HSE06 run on Nb5V(010) surface in C2/m, slab thickness = 13.6 Å finished: calculated band gap = 0.00 eV
HSE06 run on GdY2Zn6Al6 in Fmmm finished: calculated band gap = 0.00 eV
PBEsol run on AuSbS2(100) surface in P-1, slab thickness = 10.7 Å finished: calculated band gap = 1.26 eV
PBEsol run on Zn5SSe2Te2(100) surface in I-4m2, slab thickness = 6.1 Å finished: calculated band gap = 1.39 eV